Calculations on PtAu$_4$Cu$_3$ (Pmmm) with hybrid DFT (HSE06) yield a density of states N(E) averaged over approximately E$_F$ ± 0.2 eV of 0.214 states/eV per atom.
Calculations on NbNi (Pmma) (-1.2% uniaxial strain along [001]) with PET-OMat-S (machine-learned potential) yield a mean atomic volume of 14.3 Å³/atom.